crystal & system & theory & remark & result \\
\hline
α-cristobalite SiO2(101) with 4.9 single silanols per nm² & band of the C-C stretch of CH3 bonded to C (mixed with the symmetric N-C stretch of CH2 bonded to C and N; rock of CH3 bonded to C; the higher in wavenumber of 2 such; 5 modes per cell) at the reacting site after the step O-H* + Hf(NEt2)4 → O-Hf(NEt2)3* + HNEt2, 1.6 nm² cell & rev-vdW-DF2 & not checked against measurements; the product may have lower forms & infrared intensity per cell for polarization perpendicular to the surface 300 km/mol \\
clean Mo(110) surface & band of the C-C stretch of CH bonded to two C, Mo and Pt (mixed with the bend of CH bonded to two C and three Mo; skeletal bend at CH bonded to two C and three Mo; the lower in wavenumber of 2 such; one mode per cell) at the reacting site after the step Pt(MeCp)Me3 → Pt(MeCp)Me2* + Me*, 1.1 nm² cell & r²SCAN+rVV10 & not checked against measurements; other bonds also changed, which the equation doesn't show; the product may have lower forms & infrared intensity per cell for polarization perpendicular to the surface 1.1 km/mol \\
H/Si(001)-(2×1) (fully covered apart from the reacting sites) & band of the rock of GeH3 bonded to Ge (mixed with the rock of GeH3 bonded to Si; 2 modes per cell) at the reacting site after the step Ge2H6(g) → GeH3* + GeH3* (at the two atoms of one dimer (bare Si and bare Ge)), 2.4 nm² cell & PBEsol & not checked against measurements; the product may have lower forms; rough, from few k-points & I_IR per cell (in-plane, x + y) 11 km/mol \\
clean Ru(0001) surface & band of the C-H stretch of CH2 bonded to three Ru (the higher in wavenumber of 2 such; one mode per cell) at the reacting site after the step Me* → CH2* + H* (earlier: Me is adsorbed alone), 1.0 nm² cell & PBEsol & not checked against measurements; the product may have lower forms & infrared intensity per cell for polarization perpendicular to the surface 2.2 km/mol \\
hydroxylated (0001) surface of α-Al2O3 at a bridging OH coverage of 15.3 nm⁻² & band of the C-H stretch of CH bonded to two C and Ru (the lower in wavenumber of 2 such; 3 modes per cell) at the reacting site after the step Ru(chd)(CO)3 → Ru(chd)(CO)2* + CO (chd = 1,3-cyclohexadiene), 1.4 nm² cell & PBEsol & not checked against measurements; the product may have lower forms & infrared intensity per cell for polarization perpendicular to the surface 6.4 km/mol \\
bare (-111) surface of monoclinic HfO2 & band of the Mo-O stretch of O bonded to Mo (one mode per cell) at the reacting site after the step MoF6 → MoF5* + F*, 1.3 nm² cell & PBEsol & not checked against measurements; other bonds also changed, which the equation doesn't show; the product may have lower forms & infrared intensity per cell for polarization perpendicular to the surface 6.7 km/mol \\
β-Si3N4(0001) with NH2 and NH coverages of 6.0 and 6.0 nm⁻² & band of the antisymmetric N-H stretch of NH2 bonded to Si (one mode per cell) at the reacting site before the step N-H* + N-Hf(NH2)3* → (N)2Hf(NH2)2* + NH3 (earlier: HfCl4 binds at N-H and loses Cl as HCl, then NH3 replaces the grafted group's Cl with NH2, releasing HCl (three times)), 1.5 nm² cell & r²SCAN+rVV10 & not checked against measurements & infrared intensity per cell for polarization perpendicular to the surface 0.4 km/mol \\
W(110) bearing 0.5 ML O at threefold hollow sites in a (2×1) arrangement & band of the symmetric N-C stretch of CH3 bonded to N (one mode per cell) at the reacting site after the step SiMe3(NMe2) → SiMe3* + NMe2*, 1.1 nm² cell & PBEsol & not checked against measurements; the product may have lower forms & infrared intensity per cell for polarization perpendicular to the surface 9.1 km/mol \\
amorphous InGaZnO4 surface carrying 6.9 × 10¹⁴ OH/cm² & band of the O-H stretch of OH bonded to Ga and In (one mode per cell) at the reacting site after the step O-H* + O-HfCl3* → (O)2HfCl2* + HCl (earlier: HfCl4 binds at O-H and loses Cl as HCl), 1.2 nm² cell & rev-vdW-DF2 & not checked against measurements; one small patch, and a learned potential made the glass; the product may have lower forms & infrared intensity per cell for polarization perpendicular to the surface 23 km/mol \\
(OH + H)/GaAs(110) at full coverage (one OH atop each surface Ga, one H atop each surface As) & band of the symmetric Mo-O stretch of O bonded to Mo (one mode per cell) at the reacting site after the step O-H* + MoO2Cl2 → O-MoO2Cl* + HCl, 1.4 nm² cell & PBEsol & not checked against measurements; the product may have lower forms; rough, from few k-points & I_IR per cell (in-plane, x + y) 110 km/mol \\
ZB ZnS(110) at a coverage of 1 H2S per top-layer Zn (2/3 as H2S*, 1/3 as SH* + H*) & band of the symmetric Hf-Cl stretch of Cl bonded to Hf (mixed with the Zn-S stretch of SH bonded to Hf and Zn; one mode per cell) at the reacting site after the step S-H* + HfCl4 → S-HfCl3* + HCl, 1.2 nm² cell & PBEsol & not checked against measurements; the product may have lower forms; rough, from few k-points & I_IR per cell (in-plane, x + y) 5.9 km/mol \\
Ir(111) covered by a quarter monolayer of fcc-hollow O in a (2×2) structure & band of the bend of CH bonded to two C, Ir and Pt (mixed with the rock of CH2 bonded to C and Ir; the 4th highest in wavenumber of 4 such; 2 modes per cell) at the reacting site after the step Pt(MeCp)Me3 → C9H15Pt* + H* (Pt(MeCp)Me3 dissociates at a C-H bond of the ring's methyl), 1.0 nm² cell & PBEsol & not checked against measurements; the product may have lower forms & infrared intensity per cell for polarization perpendicular to the surface 83 km/mol \\